{"formula": "MnAu8Cu2", "sg": "C2/m", "case": "+0.75% biaxial strain in the (100) plane", "xc": "DFT (r2SCAN)", "magnetization M [μB per atom]": 0.39}
{"formula": "Sr2SnH8 (strontium tin hydride)", "sg": "C2/m, #12", "xc": "DFT (PBEsol)", "electron band mass [m_0]": 0.86}
{"formula": "C4H9PO4Se", "sg": "Pc, #7", "xc": "rVV10", "remark": "doubtful", "electron band mass [m_0]": 2.22}
{"formula": "Mg2CdHgTe4 (magnesium cadmium mercury telluride)", "sg": "I-4, #82", "case": "-3% biaxial strain parallel to (001)", "xc": "hybrid DFT (HSE06)", "relative change in the (001) interplanar spacing [%]": 3.781}
{"formula": "Al5As3Se3", "sg": "Pmm2, #25", "case": "at a pressure of 1.5 GPa", "xc": "hybrid DFT (HSE06)", "mean atomic volume [Å³ per atom]": 23.4}
{"formula": "rhombohedral tetraaluminium tricarbide", "sg": "R-3m, #166", "case": "shear strain of +1.2% between the [1-100] and [11-20] directions", "xc": "LC-ωPBE", "calculated energy gap [eV]": 7.18, "experimental value": "unstrained Al4C3 (R-3m): band gap = 2.0 eV (approximate value)"}
{"formula": "coesite (silicon(IV) oxide)", "case": "+1.6% biaxial strain parallel to (010)", "xc": "hybrid DFT (HSE06)", "largest Si–ligand distance in the first coordination shell [Å]": 1.627, "relative change in the (010) interplanar spacing [%]": -0.889}
{"formula": "Mg6Ba2Si2Ge", "sg": "Cm, #8", "xc": "hybrid DFT (HSE06)", "remark": "doubtful: it includes the strain energy of another functional's geometry", "energy difference ΔE with respect to the Amm2 ordered configuration [meV per atom]": 0.015}
{"formula": "SnGe4Se3Te2", "sg": "I4mm, #107", "case": "-1% biaxial strain parallel to (110)", "xc": "DFT (r2SCAN)", "directionally averaged hole effective mass (harmonic mean) [m_0]": 0.091, "strain-induced change in total energy [meV per atom]": 2.219, "avg. in-plane stress (+ = tension) [GPa]": -1.264}
{"formula": "AlIn3Se4 (aluminum indium selenide)", "sg": "P1, #1", "case": "P1 ordering, 50% unlike pairs", "xc": "rev-vdW-DF2", "heat of formation [eV atom⁻¹]": -0.55}
{"formula": "MoW7", "sg": "P4/mmm", "xc": "LDA (VWN)", "calculated energy gap [eV]": 0.00}
{"formula": "CsTiI3", "sg": "P63/mmc", "case": "-1% biaxial strain in the (10-10) plane", "xc": "DFT (r2SCAN)", "calculated energy gap [eV]": 0.00}
{"formula": "HfZrTaS6", "case": "sheet, +1.2% biaxial strain in its plane", "xc": "DFT (LDA)", "E_vac − EF [eV]": 5.50}
{"formula": "Na2MnSnSe4 (sodium manganese tin selenide)", "sg": "I-4, #82", "case": "+2.4% uniaxial deformation along [001]", "xc": "DFT (PBEsol)", "lattice parameter a [Å]": 6.781, "c lattice constant [Å]": 9.874, "density ρ [g/cm^3]": 3.917, "average nearest-neighbour interatomic distance [Å]": 2.588, "minimum distance from Se to its nearest neighbors [Å]": 2.465, "largest Se–ligand distance in the first coordination shell [Å]": 2.974}
{"formula": "CdFe3N4 (cadmium iron nitride)", "sg": "Pc, #7", "xc": "DFT (r2SCAN)", "mean atomic volume [Å³ per atom]": 10.6}
{"formula": "V-Al-Sn compound V6AlSn", "sg": "Pm-3, #200", "xc": "MS-PBEl", "remark": "doubtful: the cells may be in different spin or electronic states, so their differences needn't come from the stated change", "density of states within about 0.2 eV of the Fermi energy [states/eV per atom]": 1.269}